r²SCAN + harmonic transition-state theory predicts that Arᵢ migration in Ru₂Al₃ (space group I4/mmm, #139) (fast-diffusion direction, parallel to the (001) plane) (remark: not checked against measurements; the small cell strains the interstitial, raising its energy; the small cell strains the saddle, raising its energy; a lower path may have been missed; most of the impurity would be trapped at vacancies, so a measured diffusivity would be lower) has a common logarithm of the diffusion constant in m² s⁻¹ at 100 °C of -16.6, a common logarithm of the diffusion constant in m² s⁻¹ at 400 °C of -12.2, a common logarithm of the diffusion constant in m² s⁻¹ at 800 °C of -10.1, an activation energy for diffusion from the Arrhenius slope at 400 °C of 0.73 eV and a base-10 logarithm of the Arrhenius prefactor for diffusion in m²/s at 400 °C of -6.7. PBEsol + harmonic transition-state theory on rescaled r²SCAN geometries and vibrations predicts that Heᵢ migration in Ti₂AlC (space group P6₃/mmc, #194) (transport along [001], the axis of lowest mobility) (remark: not checked against measurements) has a common logarithm of the diffusion constant in m² s⁻¹ at 100 °C of -57.3, a common logarithm of the diffusion constant in m² s⁻¹ at 400 °C of -34.4, a common logarithm of the diffusion constant in m² s⁻¹ at 800 °C of -23.8, an activation energy for diffusion from the Arrhenius slope at 400 °C of 3.81 eV and a base-10 logarithm of the Arrhenius prefactor for diffusion in m²/s at 400 °C of -5.9.